Simulation summary

monolayer MoSSe stacked on monolayer W$_{0.75}$Mo$_{0.25}$Se$_{2}$
functional: r²SCAN+rVV10 with HSE06 band edges
remark: this method failed a lab check: barrier for holes
band offset VBM(bottom layer) − VBM(top layer): 0.253 eV

MoSeTe on WTeS
functional: r²SCAN+rVV10 with HSE06 band edges
remark: this method failed a lab check: barrier for holes
band offset VBM(bottom layer) − VBM(top layer): -0.950 eV

monolayer BiOCl stacked on monolayer ZrS$_{3}$
functional: r²SCAN+rVV10 with HSE06 band edges
remark: this method failed a lab check: barrier for holes
band offset VBM(bottom layer) − VBM(top layer): 1.56 eV

monolayer MoSeS stacked on monolayer HfSe$_{2}$
functional: r²SCAN+rVV10 with HSE06 band edges
remark: this method failed a lab check: barrier for holes
band offset VBM(bottom layer) − VBM(top layer): 0.417 eV

WSe2 on PtTeSe
functional: r²SCAN+rVV10 with HSE06 band edges
remark: this method failed a lab check: barrier for holes
band offset VBM(bottom layer) − VBM(top layer): -0.332 eV

ZrS2 on PtSeS
functional: r²SCAN+rVV10 with HSE06 band edges
remark: this method failed a lab check: barrier for holes
band offset VBM(bottom layer) − VBM(top layer): 0.250 eV

HfSe3 on ZrSSe
functional: r²SCAN+rVV10 with HSE06 band edges
remark: this method failed a lab check: barrier for holes
band offset VBM(bottom layer) − VBM(top layer): -0.598 eV

WSi2N4 on ZrNBr
functional: r²SCAN+rVV10 with HSE06 band edges
remark: this method failed a lab check: barrier for holes
band offset VBM(bottom layer) − VBM(top layer): -1.34 eV